{"formula": "RbTlV2Cl8", "sg": "R-3", "xc": "r2SCAN+U+rVV10", "convex hull distance ΔE_hull [meV atom⁻¹]": 100, "density [g cm⁻³]": 3.15, "formation energy with SOC [eV atom⁻¹]": -1.492}
{"formula": "CsErSnI6", "sg": "P312", "xc": "r2SCAN+rVV10", "remark": "4f levels left out", "convex hull distance ΔE_hull [meV atom⁻¹]": 46, "density [g cm⁻³]": 4.43, "formation energy with SOC [eV atom⁻¹]": -1.240}